DFT results

[PBEsol] Sr3HfNb2O9 (space group P4/mmm), neutral oxygen vacancy defect (VO) (site 2 of 4), 30-atom supercell, referenced to the pure elements: formation energy = 6.28 eV
[rMS-RPBEl] YbCu4Cd (space group F-43m), neutral cadmium vacancy defect (VCd), 24-atom supercell, referenced to the pure elements (remark: doubtful: it includes the strain energy of another functional's geometry): formation energy = 1.35 eV
[HSE06] ScAgSn2Se4 (space group P2/m), neutral tin-on-scandium antisite (SnSc), 32-atom supercell, referenced to the pure elements (remark: doubtful: it includes the strain energy of another functional's geometry): formation energy = 3.15 eV
[r²SCAN+rVV10] SrNiGa3 (space group I4mm), neutral gallium vacancy defect (VGa) (5-fold site), 25-atom supercell, referenced to the pure elements (remark: doubtful: it includes the strain energy of another functional's geometry): formation energy = 1.51 eV
[r2SCAN] TaCo4Ag (space group F-43m), neutral silver vacancy defect (VAg), 24-atom supercell, referenced to the pure elements: formation energy = 1.68 eV
[r2SCAN] CsAgZrF6 (space group P312), neutral native fluorine interstitial (F_i), 27-atom supercell, referenced to the pure elements: formation energy = -1.42 eV
[SevenNet-0 (machine-learned potential)] Hf3Mn8Al (space group P3m1), neutral hafnium vacancy defect (VHf) (next to 4 Hf and 12 Mn), 36-atom supercell, referenced to the pure elements: formation energy = 3.31 eV
[HSE06] Mg2CdZn3O6 (space group Pm), neutral native cadmium interstitial (Cd_i), 24-atom supercell, referenced to the pure elements (remark: doubtful: it includes the strain energy of another functional's geometry): formation energy = 4.06 eV
[PET-OMat-S (machine-learned potential)] Pb2SeTe (space group I41/amd), neutral Se-on-Pb antisite, 32-atom cell, from the pure elements: formation energy = 1.90 eV
[HSE06] Sc3Zn2Ga (space group P4/mmm), neutral scandium-on-zinc antisite (ScZn), 24-atom supercell, referenced to the pure elements (remark: doubtful: it includes the strain energy of another functional's geometry): formation energy = 2.05 eV
[r2SCAN] Pt2BiSb (space group P-6m2), neutral bismuth-on-antimony antisite (BiSb), 32-atom supercell, referenced to the pure elements: formation energy = 0.20 eV
[PBEsol] YScSe2 (space group R3m), neutral Se vacancy (site 2 of 2), 28-atom cell, from the pure elements: formation energy = 4.51 eV
[mBEEF] Hf3SnN2 (space group P63/mmc), neutral tin-on-hafnium antisite (SnHf) (6-fold site), 36-atom supercell, referenced to the pure elements (remark: doubtful: it includes the strain energy of another functional's geometry): formation energy = 6.84 eV
[r²SCAN+rVV10] L21 TiFe2Ga, neutral iron vacancy defect (VFe), 32-atom supercell, referenced to the pure elements (remark: doubtful): formation energy = 0.46 eV
[PBEsol] Cs2SeS2 (space group Cmc21), neutral native cesium interstitial (Cs_i), 40-atom supercell, referenced to the pure elements (remark: doubtful): formation energy = 0.76 eV
[r2SCAN] InAl7PAs7 (space group Cm), neutral aluminum vacancy defect (VAl) (site 1 of 5), 32-atom supercell, referenced to the pure elements: formation energy = 4.38 eV
[r2SCAN] Ru2Cu7Al3 (space group P3m1), neutral copper vacancy defect (VCu) (next to 4 Al, 7 Cu and 3 Ru), 36-atom supercell, referenced to the pure elements: formation energy = 0.45 eV
[HSE06] Ga2NAs (space group Pm), neutral arsenic-on-nitrogen antisite (AsN) (site 2 of 3), 24-atom supercell, referenced to the pure elements (remark: doubtful: it includes the strain energy of another functional's geometry): formation energy = -0.88 eV
[r2SCAN] HgGa2S2Se2 (space group C2), neutral Ga vacancy (site 2 of 2), 35-atom cell, from the pure elements: formation energy = 3.92 eV
[r2SCAN] Y2Ru3Cu (space group R-3m), neutral Y-on-Cu antisite, 24-atom cell, from the pure elements: formation energy = 2.06 eV
[HSE06] La2Ir4Sn3Ge (space group P-4m2), neutral tin vacancy defect (VSn) (4-fold site), 30-atom supercell, referenced to the pure elements (remark: doubtful: it includes the strain energy of another functional's geometry): formation energy = 1.06 eV
[r²SCAN+D3(BJ)] WVS2Se2 (space group P1), neutral selenium vacancy defect (Va_Se) (site 2 of 4), 24-atom supercell, referenced to the pure elements: formation energy = 2.74 eV
[HSE06] Ba2GeTe2F2 (space group P-4m2), neutral Te-on-Ge antisite, 28-atom cell, from the pure elements (remark: doubtful: it includes the strain energy of another functional's geometry): formation energy = 0.43 eV
[optPBE-vdW] BaInO3 (space group Pm-3m), neutral barium-on-indium antisite (BaIn), 35-atom supercell, referenced to the pure elements (remark: doubtful: it includes the strain energy of another functional's geometry): formation energy = 1.38 eV